Simulation summary

r²SCAN gives a neutral Ni vacancy in Ti2Ni (I4/mcm) (24-atom cell, Ni-rich) a defect formation energy of 2.11 eV. r²SCAN gives neutral antisite calcium on the copper sublattice (Ca_Cu) (5-fold site) in CaCu2P2 (P4/nmm) (30-atom cell, from the pure elements) (remark: doubtful: the cell, or its vacuum, may be too small for this result) a defect formation energy of 0.80 eV. r²SCAN gives a neutral Al vacancy in Ag5Al (P4/mmm) (24-atom cell, Ag-rich) (remark: doubtful) a defect formation energy of 0.65 eV. MS2 predicts that a neutral ruthenium vacancy (V_Ru) (site 2 of 3) in P2Ru3Ti (Pmc2_1) (24-atom cell, from the pure elements) (remark: doubtful: it includes the strain energy of another functional's geometry) has a defect formation energy of 2.20 eV. MACE-MPA-0 (machine-learned potential) gives a neutral phosphorus vacancy (V_P) in CuPY (P6_3/mmc) (24-atom cell, from the pure elements) a defect formation energy of 3.56 eV. r2SCAN+rVV10 gives neutral antisite scandium on the nickel sublattice (Sc_Ni) in AlNiO4Sc (Imma) (28-atom cell, from the pure elements) (remark: not the ground state; doubtful: it includes the strain energy of another functional's geometry) a defect formation energy of -4.24 eV. PBEsol predicts that a neutral tantalum vacancy (V_Ta) (site 1 of 3) in HfTa5W6 (C2/m) (24-atom cell, from the pure elements) has a defect formation energy of 5.14 eV. LDA predicts that a neutral cobalt vacancy (V_Co) (site 3 of 6) in Co12MoNbTa2 (C2) (32-atom cell, from the pure elements) (remark: doubtful: it includes the strain energy of another functional's geometry) has a defect formation energy of 2.54 eV. HSE06 gives a neutral tellurium vacancy (V_Te) (site 3 of 3) in Pb7SeTe6 (I4/mmm) (28-atom cell, from the pure elements) (remark: doubtful: it includes the strain energy of another functional's geometry) a defect formation energy of 1.83 eV. rVV10 gives a neutral sulfur interstitial (S_i) in Pt3S3SeTe2 (P3m1) (36-atom cell, from the pure elements) a defect formation energy of 1.27 eV. PBEsol predicts that a neutral tellurium vacancy (V_Te) (site 4 of 4) in ordered Mg0.125Cd0.875Te (Fmm2) (32-atom cell, from the pure elements) has a defect formation energy of 2.68 eV. PBEsol gives a neutral Ga-on-Al antisite in La5Ga4Al (P4/mmm) (40-atom cell, from the pure elements) a defect formation energy of -0.43 eV. r2SCAN+rVV10 predicts that a neutral Br-on-La antisite in La2GeBr2 (P-3m1) (35-atom cell, from the pure elements) has a defect formation energy of 3.26 eV. LDA gives a neutral oxygen vacancy (V_O) (site 2 of 3) in O6PbSn2Sr (Imm2) (30-atom cell, from the pure elements) (remark: doubtful: it includes the strain energy of another functional's geometry) a defect formation energy of 4.30 eV. r2SCAN+D4+SOC gives neutral antisite selenium on the sulfur sublattice (Se_S) (site 4 of 5) in Cd2S5SeZn4 (Cm) (36-atom cell, from the pure elements) (remark: doubtful: it includes the strain energy of another functional's geometry) a defect formation energy of 0.24 eV. r2SCAN+rVV10 predicts that a neutral interstitial carbon atom (C_i) in Nb3Ru (Fm-3m) (32-atom cell, from the pure elements) has a defect formation energy of 0.56 eV. BEEF-vdW predicts that neutral antisite niobium on the indium sublattice (Nb_In) in InNb2Ru3 (P4/mmm) (24-atom cell, from the pure elements) (remark: doubtful: it includes the strain energy of another functional's geometry) has a defect formation energy of 0.37 eV. MACE-MPA-0 (machine-learned potential) predicts that a neutral U vacancy in UPdSn (P63/mmc) (36-atom cell, from the pure elements) has a defect formation energy of 1.36 eV. PBEsol gives neutral antisite bismuth on the silver sublattice (Bi_Ag) in Ag4BiIn (F-43m) (24-atom cell, from the pure elements) a defect formation energy of 0.58 eV. r2SCAN+D4 predicts that a neutral O vacancy (site 3 of 4) in Rb4CuSi2O7 (P-1) (28-atom cell, from the pure elements) (remark: doubtful: it includes the strain energy of another functional's geometry) has a defect formation energy of 5.79 eV. r²SCAN gives a neutral magnesium vacancy (V_Mg) (11-fold site) in Ag4BaMg6 (P-6m2) (33-atom cell, from the pure elements) a defect formation energy of 1.25 eV. OFR2 predicts that neutral antisite phosphorus on the tellurium sublattice (P_Te) in PTeU (I4/mmm) (30-atom cell, from the pure elements) (remark: doubtful: it includes the strain energy of another functional's geometry) has a defect formation energy of 0.15 eV. MACE-MPA-0+D3(BJ) (machine-learned potential) gives a neutral In vacancy (site 1 of 3) in In3Ga5P7As (Pmm2) (32-atom cell, from the pure elements) a defect formation energy of 3.16 eV. HSE06 gives neutral antisite tungsten on the aluminum sublattice (W_Al) in AlTi2W (Fm-3m) (32-atom cell, from the pure elements) (remark: doubtful: it includes the strain energy of another functional's geometry) a defect formation energy of 1.82 eV. LDA predicts that neutral antisite calcium on the gallium sublattice (Ca_Ga) (4-fold site) in Ca2Ga3Ir4Sn (P-4m2) (30-atom cell, from the pure elements) (remark: doubtful: it includes the strain energy of another functional's geometry) has a defect formation energy of 0.08 eV. r²SCAN predicts that a neutral S-on-Se antisite in a sheet of Pt2S3Se (36-atom cell, from the pure elements) has a defect formation energy of -0.05 eV. PBEsol gives a neutral molybdenum vacancy (V_Mo) in a sheet of ordered W0.5Mo0.5S2 (24-atom cell, from the pure elements) a defect formation energy of 7.41 eV. LDA predicts that a neutral gallium vacancy (V_Ga) (site 3 of 3) in Al3As5Ga3N (Pm) (24-atom cell, from the pure elements) (remark: doubtful: it includes the strain energy of another functional's geometry) has a defect formation energy of 3.27 eV. HSE06 gives a neutral zirconium vacancy (V_Zr) (site 3 of 3) in N6YZr5 (C2/m) (36-atom cell, from the pure elements) (remark: doubtful: it includes the strain energy of another functional's geometry) a defect formation energy of 3.11 eV. PBEsol predicts that a neutral N vacancy (next to 2 Mo and 3 Ta) in Ta2MoN3 (Pmc21) (24-atom cell, from the pure elements) has a defect formation energy of 2.05 eV. PBEsol gives a neutral Cu interstitial in RaCoO6At (P312) (27-atom cell, from the pure elements) a defect formation energy of 2.10 eV. HSE06 predicts that a neutral arsenic vacancy (V_As) (site 3 of 3) in ordered In1.5Ga1.5NAs2 (Cm) (36-atom cell, from the pure elements) (remark: doubtful: it includes the strain energy of another functional's geometry) has a defect formation energy of 3.07 eV.